First-principles data

Task: estimate the r2SCAN ΔSCF on r2SCAN+rVV10 geometries result for a surface Ru atom (bonded to 9 Ru, and to C of the adsorbate; 0.1 Å above the adsorbate-free surface's top heavy atom; one of 2 alike) beside the adsorbed product of the step W(CO)5* → W(CO)4* + CO* (earlier: W(CO)6 dissociates at its bond to CO) on clean Ru(0001) surface (coverage 0.99 × 10¹⁴ cm⁻²) (remark: its lab check passed, but had no case like this; the product may have lower forms).
Answer: Ru 3d5/2 binding energy (referenced to the Fermi level, calibrated to one measured line) 279.87 eV, Ru 3d5/2 binding energy shift relative to the substrate peak -0.12 eV, initial-state contribution to the Ru 3d5/2 core-level shift relative to the substrate peak -0.26 eV and relaxation contribution to the Ru 3d5/2 chemical shift with respect to the substrate peak 0.14 eV

Task: estimate the r2SCAN ΔSCF on r2SCAN+rVV10 geometries result for a surface Ru atom (bonded to 6 Al and 4 Ru, and to N of the adsorbate; 0.2 Å above the adsorbate-free surface's top heavy atom) beside intact adsorbed SiH3(NMe2) on bare RuAl (110) substrate (coverage 1.00 × 10¹⁴ cm⁻²) (remark: its lab check passed, but had no case like this; its calibration, in a metal, may not carry over; at best metastable, as a reacted form is lower).
Answer: Ru 3d5/2 binding energy (referenced to the Fermi level, calibrated to one measured line) 278.89 eV